hybrid DFT (HSE06) predicts that SiAs5 (P2/m) has a calculated band gap of 0.92 eV.
r2SCANh predicts that AcAuO2 (R-3m) has a calculated band gap of 3.41 eV.
G0W0 with spin-orbit coupling predicts that Pb2GeTa4O13 (P2_1) has a calculated band gap of 4.09 eV.
hybrid DFT (HSE06) predicts that SbSe (Cmce) has a calculated band gap of 0.56 eV.
r2SCAN+rVV10 predicts that Cs2TlP7 (Cc) has a calculated band gap of 1.89 eV.
r2SCAN+rVV10 predicts that InSnBi (I4_1md) has a calculated band gap of 0.00 eV.
hybrid DFT (HSE06) predicts that TlTmTe2 (R-3m) (remark: 4f levels left out) has a calculated band gap of 0.99 eV.
DFT (r2SCAN) predicts that BC2P (Pna2_1) has a calculated band gap of 2.09 eV.